At the r2SCAN level, ScVP [Pnma] shows a shear modulus of 103 GPa, a Young's modulus of 246 GPa, a Poisson ratio of 0.20, a density of 4.62 g/cm³, a hydrostatic bulk modulus of 137 GPa and a universal anisotropy index of 0.30.
At the r2SCAN level, TiMoC2 [R-3m] shows a shear modulus of 219 GPa, a Young's modulus of 531 GPa, a Poisson ratio of 0.21, a density of 6.85 g/cm³, a hydrostatic bulk modulus of 310 GPa and a universal anisotropy index of 0.11.
According to r2SCAN, TaRuAu [I4mm] has a shear modulus of 79.1 GPa, a Young's modulus of 212 GPa, a Poisson ratio of 0.34, a density of 16.2 g/cm³, a hydrostatic bulk modulus of 222 GPa and a universal anisotropy index of 2.4.
According to r2SCAN, Ti3Ag2In3 [Immm] has a shear modulus of 46.1 GPa, a Young's modulus of 120 GPa, a Poisson ratio of 0.30, a density of 7.84 g/cm³, a hydrostatic bulk modulus of 99.2 GPa and a universal anisotropy index of 1.4.
According to r2SCAN, CrRhPdPt [P4mm] has a shear modulus of 103 GPa, a Young's modulus of 266 GPa, a Poisson ratio of 0.29, a density of 13.3 g/cm³, a hydrostatic bulk modulus of 212 GPa and a universal anisotropy index of 0.54.
According to r2SCAN+rVV10, La6PtSe5 [C2/m] has a shear modulus of 33.8 GPa, a Young's modulus of 87.6 GPa, a Poisson ratio of 0.30, a density of 6.98 g/cm³, a hydrostatic bulk modulus of 71.4 GPa and a universal anisotropy index of 0.93.
According to r2SCAN, double perovskite Sr2LaBiO6 has a shear modulus of 53.5 GPa, a Young's modulus of 139 GPa, a Poisson ratio of 0.30, a density of 6.47 g/cm³, a hydrostatic bulk modulus of 117 GPa and a universal anisotropy index of 0.27.
At the r2SCAN+rVV10 level, La8As5P [I-4] shows a shear modulus of 34.6 GPa, a Young's modulus of 88.9 GPa, a Poisson ratio of 0.28, a density of 6.58 g/cm³, a hydrostatic bulk modulus of 68.7 GPa and a universal anisotropy index of 0.22.
At the r2SCAN+rVV10 level, Sm2Te3 [Pnma] shows a shear modulus of 30.0 GPa, a Young's modulus of 76.5 GPa, a Poisson ratio of 0.28, a density of 7.23 g/cm³, a hydrostatic bulk modulus of 56.3 GPa and a universal anisotropy index of 0.17. In the lab, Sm2Te3 (Pnma) shows a density of 7.31 g/cm³ (orthorhombic).
At the r2SCAN level, PuSi2 [I41/amd] shows a shear modulus of 60.0 GPa, a Young's modulus of 149 GPa, a Poisson ratio of 0.24, a density of 8.79 g/cm³, a hydrostatic bulk modulus of 96.5 GPa and a universal anisotropy index of 0.23. In the lab, it shows a density of 9.12 g/cm³ (pycnometric).
At the r2SCAN level, TiV4W [F-43m] shows a shear modulus of 34.3 GPa, a Young's modulus of 97.3 GPa, a Poisson ratio of 0.42, a density of 8.44 g/cm³, a hydrostatic bulk modulus of 203 GPa and a universal anisotropy index of 0.35.
According to r2SCAN, V6Mo5Si [Immm] has a shear modulus of 84.7 GPa, a Young's modulus of 226 GPa, a Poisson ratio of 0.34, a density of 8.00 g/cm³, a hydrostatic bulk modulus of 230 GPa and a universal anisotropy index of 0.18.
According to r2SCAN+rVV10, Te [R-3m] has a shear modulus of 12.7 GPa, a Young's modulus of 32.5 GPa, a Poisson ratio of 0.28, a density of 6.20 g/cm³, a hydrostatic bulk modulus of 23.2 GPa and a universal anisotropy index of 1.2. Experiment gives Te (P3121) a shear modulus of 15.7 GPa (291 K), a Young's modulus of 41.3 GPa (298 K, crystallographic direction not reported) and a bulk modulus of 23 GPa (measurement temperature between 1 and 300 K). Experiment gives Te (hexagonal (trigonal symmetry), P3121) a density of 6.24 g/cm³ (298 K). Experiment gives Te (hexagonal, P3121) a Poisson's ratio of 0.33.
According to r2SCAN, CaP4O11 [P2_1/c] has a shear modulus of 21.8 GPa, a Young's modulus of 52.9 GPa, a Poisson ratio of 0.21, a density of 2.32 g/cm³, a hydrostatic bulk modulus of 27.4 GPa and a universal anisotropy index of 0.97.
At the r2SCAN level, Sc5CuAg4 [P4/mmm] shows a shear modulus of 36.2 GPa, a Young's modulus of 95.9 GPa, a Poisson ratio of 0.32, a density of 6.19 g/cm³, a hydrostatic bulk modulus of 90.3 GPa and a universal anisotropy index of 0.62.
According to r2SCAN, CaCr2P2 [I4/mmm] has a shear modulus of 36.2 GPa, a Young's modulus of 91.6 GPa, a Poisson ratio of 0.27, a density of 3.95 g/cm³, a hydrostatic bulk modulus of 63.7 GPa and a universal anisotropy index of 0.47.
According to r2SCAN, FePd6Ag [P4/mmm] has a shear modulus of 52.7 GPa, a Young's modulus of 143 GPa, a Poisson ratio of 0.36, a density of 11.2 g/cm³, a hydrostatic bulk modulus of 170 GPa and a universal anisotropy index of 1.4.
At the r2SCAN level, YNbGa [P4/nmm] shows a shear modulus of 37.9 GPa, a Young's modulus of 99.5 GPa, a Poisson ratio of 0.31, a density of 6.37 g/cm³, a hydrostatic bulk modulus of 87.2 GPa and a universal anisotropy index of 5.6.
At the r2SCAN level, LaFeN3 [C2/m] shows a shear modulus of 17.6 GPa, a Young's modulus of 49.3 GPa, a Poisson ratio of 0.40, a density of 4.93 g/cm³, a hydrostatic bulk modulus of 82.2 GPa and a universal anisotropy index of 8.9.
At the r2SCAN+rVV10 level, Y6BiSb3Se2 [C2/m] shows a shear modulus of 43.1 GPa, a Young's modulus of 107 GPa, a Poisson ratio of 0.24, a density of 6.28 g/cm³, a hydrostatic bulk modulus of 69.4 GPa and a universal anisotropy index of 1.1.
According to r2SCAN, Sr4AlTaO8 [Cmmm] has a shear modulus of 80.4 GPa, a Young's modulus of 202 GPa, a Poisson ratio of 0.26, a density of 6.02 g/cm³, a hydrostatic bulk modulus of 138 GPa and a universal anisotropy index of 0.05.
According to r2SCAN, Ti2Pd3Pt [Cmmm] has a shear modulus of 81.7 GPa, a Young's modulus of 215 GPa, a Poisson ratio of 0.32, a density of 11.2 g/cm³, a hydrostatic bulk modulus of 194 GPa and a universal anisotropy index of 0.40.
At the r2SCAN+rVV10 level, AuAs3Te4 [I4/mmm] shows a shear modulus of 27.7 GPa, a Young's modulus of 73.9 GPa, a Poisson ratio of 0.33, a density of 7.83 g/cm³, a hydrostatic bulk modulus of 74.5 GPa and a universal anisotropy index of 1.9.
According to r2SCAN, La3FeSiS7 [P6_3] has a shear modulus of 29.0 GPa, a Young's modulus of 75.8 GPa, a Poisson ratio of 0.31, a density of 4.49 g/cm³, a hydrostatic bulk modulus of 65.6 GPa and a universal anisotropy index of 0.20.